First-principles data

| Compound | Symmetry | System | Method | Average nearest-neighbor outward relaxation at the defect site [Å] | Maximum displacement of a host atom from its unrelaxed position [Å] |
|---|---|---|---|---|---|
| ordered MoS₁.₅Te₀.₅ | P3m1 | neutral S vacancy (site 2 of 3), 24-atom supercell | PBE+D3(BJ) | -0.015 | 0.064 |
| ordered In₀.₅Ga₀.₅AlO₃ | R3 | neutral Al antisite on the In site, 40-atom supercell | PBEsol | -0.161 | 0.217 |
| ordered Ge₀.₅Si₀.₅C | R3m | neutral Si antisite on the C site (site 2 of 2), 28-atom supercell | PBE | 0.280 | 0.280 |
| ordered Cd₀.₅Mg₀.₅S | P3m1 | neutral Cd vacancy, 36-atom supercell | PBE | -0.028 | 0.102 |
| La₂Y₂Lu₂O₉ | P3m1 | neutral Lu antisite on the La site (site 2 of 2), 45-atom supercell | PBE | -0.124 | 0.151 |
| ordered GaAs₀.₆Sb₀.₄ | Cm | neutral Ga vacancy (site 5 of 5), 30-atom supercell | r2SCAN | -0.328 | 0.402 |
| In₆PAs₅ | P1 | neutral As vacancy (site 2 of 5), 24-atom supercell | r2SCAN | -0.149 | 0.590 |
| Nb2VCN2 | I4/mmm | neutral C vacancy, 30-atom cell | r2SCAN | -0.105 | 0.118 |
| ordered Hf₀.₅Ti₀.₅Ga₂ | I-4m2 | neutral Ga vacancy (next to 6 Ga, 4 Hf and 2 Ti), 24-atom supercell | PBE | -0.046 | 0.158 |
| MoN | P31c | neutral Mo vacancy (site 2 of 2), 48-atom cell | LDA | -0.005 | 0.164 |
| Sb₂SSeI₂ | Pmn2₁ | neutral I vacancy (site 1 of 2), 24-atom supercell | PBE+D3(BJ) | -0.177 | 0.241 |
| ordered AlP₀.₅As₀.₅ | Cm | neutral P antisite on the As site, biaxially strained by -3.6% in the (11-20) plane ({110} in cubic notation), cell of 36 atoms | PBEsol | -0.062 | 0.064 |
| ordered InAs₀.₇₅P₀.₂₅ | P-43m | neutral As antisite on the In site, 32-atom supercell | PBE | -0.027 | 0.046 |
| ordered Hf₀.₅Zr₀.₅GeO₄ | I-4 | neutral Ge vacancy (site 1 of 2), 24-atom supercell | PBE | 0.185 | 0.198 |
| PbSnSe₂ | P4/nmm | neutral Sn antisite on the Pb site, 32-atom supercell | PBE | -0.040 | 0.108 |
| Ni₄AuCuSn₂ | R-3m | neutral Ni antisite on the Sn site, 32-atom supercell | r2SCAN | -0.066 | 0.269 |